Formula  Symmetry  Case  Theory  Density of states within about 0.4 eV of the Fermi level [states/eV per atom]
Ga₂La  P6/mmm  -  BEEF-vdW  0.623
SiSn  Pmna  Ga-for-Sn substitution, 1 in 16  r²SCAN+SOC  0.088